crystal & system & method & remark & result \\
\hline
hexagonal CdS(10-10) with an AuSn4(010) overlayer & - & r²SCAN+rVV10 with HSE06 band edges & this method failed a lab check: a barrier's change between two metals on one substrate & electron Schottky barrier 0.18 eV; hole Schottky barrier 2.01 eV \\
C49-TiSi2 on CdZnTe2(110) & - & r²SCAN with HSE06 band edges & this method failed a lab check: a barrier's change between two contacts on one III–V crystal; this method failed a lab check: a barrier's change between two nitrides or other such compounds on Si or Ge & electron Schottky barrier 0.52 eV; hole Schottky barrier 0.96 eV \\
ZrAl3 on O-terminated diamond(001) & - & r²SCAN with HSE06 band edges & this method failed its lab check & electron Schottky barrier 2.83 eV; hole Schottky barrier 2.47 eV \\
Cl as an interstitial at the interface of C49-TiSi2(021) on Si(110) & 1.19×10¹⁴ per cm² & HSE & another sort of site lies lower; an idealized interface; the same calculation in r2SCAN failed its lab check & Schottky barrier height for electrons, φ_Bn 0.43 eV; hole Schottky barrier height 0.72 eV \\
Sb2S3(100) with a WP2(111) overlayer & - & r²SCAN+rVV10 with HSE06 band edges & this method failed a lab check: a barrier's change between two metals on one substrate & electron Schottky barrier 0.89 eV; hole Schottky barrier 0.90 eV \\
interface between Ir(001) and Ta3N5(110) & - & r²SCAN+rVV10 with HSE06 band edges & - & electron Schottky barrier 0.91 eV \\
Ta2B/c-BN(001) interface & - & r²SCAN with HSE06 band edges & this method failed its lab check & electron Schottky barrier 1.81 eV; hole Schottky barrier 3.97 eV \\
AlN(0001)A with an Er(0001) overlayer & - & r²SCAN+rVV10 with HSE06 band edges & this method failed a lab check: a barrier's change between two metals on one substrate; 4f levels left out & electron Schottky barrier 2.88 eV; hole Schottky barrier 2.76 eV \\
SiC(100) [F-43m] with a W5Si3(100) overlayer & - & r²SCAN+rVV10 with HSE06 band edges & this method failed a lab check: a barrier's change between two metals on one substrate & electron Schottky barrier 0.37 eV; hole Schottky barrier 1.85 eV \\
SrCaGe(001) with an YGe(010) overlayer & - & r²SCAN+rVV10 with HSE06 band edges & this method failed a lab check: a barrier's change between two metals on one substrate & electron Schottky barrier 0.40 eV; hole Schottky barrier 0.46 eV \\
SnO(001) with a TaIr3(100) overlayer & - & r²SCAN+rVV10 with HSE06 band edges & this method failed a lab check: a barrier's change between two metals on one substrate & electron Schottky barrier -0.37 eV; hole Schottky barrier 0.61 eV \\
Ga in place of Si at the interface of Y3Si5(0001) on Si(111) & 1.3×10¹⁴ per cm² & r²SCAN & a nearly equal site gives another shift; an idealized interface; this method failed its lab check & Schottky barrier height for electrons, φ_Bn 0.32 eV; hole Schottky barrier height 0.46 eV \\
Pm-3m HoHg(111) on R-3 NiTiO3(0001) & - & r²SCAN+rVV10 with HSE06 band edges & this method failed a lab check: a barrier's change between two metals on one substrate; 4f levels left out & electron Schottky barrier 0.88 eV; hole Schottky barrier 3.29 eV \\
YAu on AlSb(110) & - & r²SCAN with HSE06 band edges & this method failed its lab check & electron Schottky barrier 0.62 eV; hole Schottky barrier 0.95 eV \\
LaGa2/AlGaAs2(001) interface & - & r²SCAN with HSE06 band edges & this method failed its lab check & electron Schottky barrier 0.63 eV; hole Schottky barrier 1.11 eV \\
Ta2Co on GaN(0001) & - & r²SCAN with HSE06 band edges & this method failed its lab check & electron Schottky barrier 0.40 eV; hole Schottky barrier 2.75 eV \\